crystal  space group  system  method  remark  result
Ge$_{4}$V$_{5}$  No. 19  -  r²SCAN  -  site magnetic moment (max.) 1.66 μ_B; μ$_{0M}$ 0.00 T; abs(P(E$_{F}$)) 0.00 %
Ni$_{3}$Sr  No. 194  -  r²SCAN  the magnetic order is undecided  site magnetic moment (max.) 0.46 μ_B; μ$_{0M}$ 0.00 T; abs(P(E$_{F}$)) 0.00 %; energy gain of the FM state over the most stable alternative spin configuration 0.0 meV per magnetic atom
BaBe2N2  I4/mcm  neutral N vacancy  r2SCAN+rVV10  -  vacancy-induced change in total magnetic moment 0.00 μ_B
AuInMg  No. 216  -  r²SCAN  -  net spin moment 0.00 μ_B/atom